Computed values

| Crystal | Symmetry | System | Theory | Result |
|---|---|---|---|---|
| ordered Mo0.25W0.75 | Fm-3m, no. 225 | - | GGA-PBEsol | near-Fermi-level density of states (DOS, window half-width ≈ 0.4 eV) 0.516 states/eV per atom; direction-averaged Drude plasma frequency 7.553 eV; direction-averaged resistivity scaling figure of merit (ρ0λ) 7.949 10⁻¹⁶ Ω m²; mixing enthalpy (reference states: Mo and W, both in space group Im-3m) -3.015 meV/atom |
| B1 CdO | - | - | GGA-PBE | near-Fermi-level density of states (DOS, window half-width ≈ 0.4 eV) 0.046 states/eV per atom |
| AuAg9Bi2 | Cmmm, no. 65 | - | GGA-PBE | near-Fermi-level density of states (DOS, window half-width ≈ 0.4 eV) 0.301 states/eV per atom |
| Ta2Se | P4/nmm, no. 129 | Hf on the Ta site (8-fold site), 1 in 16 | vdW-DF-C09 | near-Fermi-level density of states (DOS, window half-width ≈ 0.4 eV) 0.480 states/eV per atom |
| NiAs-type SnCu | - | neutral Cu vacancy defect, 32-atom cell | LDA | near-Fermi-level density of states (DOS, window half-width ≈ 0.4 eV) 0.319 states/eV per atom |
| WGeSi | I4mm, no. 107 | - | LAK | near-Fermi-level density of states (DOS, window half-width ≈ 0.4 eV) 0.135 states/eV per atom |
| monoclinic NbTe2 | C2/m, no. 12 | (010)-oriented surface, 3.6 Å film | GGA-PBEsol | near-Fermi-level density of states (DOS, window half-width ≈ 0.4 eV) 0.800 states/eV per atom |
| Ti8CN7 | Cmmm, no. 65 | P on the N site (site 1 of 3), 14.3% P | TPSS | near-Fermi-level density of states (DOS, window half-width ≈ 0.4 eV) 0.419 states/eV per atom |